Simulation summary

out-diffusion of H at the ferromagnetically ordered Ni(100) surface, H_sub → H_ads at 1.8 atoms nm⁻², minimum-energy sites, subsurface site taken within the first 2.15 Å
functional: r2SCAN+rVV10 on rescaled rev-vdW-DF2 geometries
remark: the same calculation in rev-vdW-DF2 missed its lab check
overall activation energy (no ZPE): 0.35 eV

Pd$_{2}$Si [P-62m, #189], Si$_{i}$ defect
functional: r2SCAN
remark: not checked against measurements; the vibrations may not be converged with the k-points; a lower path may exist; the crystal distorts easily, so it may depend on the cell; may be far off, as the crystal is nearly unstable
harmonic TST attempt frequency (Vineyard) for basal-plane hops: 58 THz

HfO2 [Pca21], W on Hf's site, net spin 1 μB at charge +1 and 2 μB at charge 0
functional: HISS
configuration coordinate displacement ΔQ for the +1/0 transition: 1.65 amu^½ Å
largest single-atom relaxation between charge states +1 and 0: 0.10 angstrom

protolytic elimination of CH$_{4}$ from BF$_{2}$CH$_{3}$ + HF to form BF$_{3}$ in the gas phase
functional: PBE0-D3(BJ)//ωB97X-D3(BJ)
remark: the same calculation in ωB97M-V missed its lab check on activation energies
ΔH‡(298 K) relative to separated reactants on the singlet surface: 92.6 kJ mol⁻¹